Calculated properties

Al1 N1 in Fm-3m, cubic, under uniaxial strain of -0.75% in the [001] direction | HSE06+BSE | refractive index at 589 nm including excitonic effects: 2.361 [lab value: unstrained Al1 N1 (P63mc): refractive index = 2.2]
Al1 Fe1 Ga1 in I4mm, tetragonal, at p = 6 GPa | HSE06 | calculated band gap: 1.0 eV
Cu4 Hf1 Zn1 in F-43m, cubic | vdW-DF3-opt1 | calculated band gap: 0.0 eV
Cr1 Se4 Zr1 in P2/m, monoclinic | LDA | electronic DOS in a window of about ±0.2 eV centered on the Fermi energy: 0.446 states/eV per atom | spin polarization near the Fermi level: 63.54 % | maximum site-projected spin moment: 2.388 μB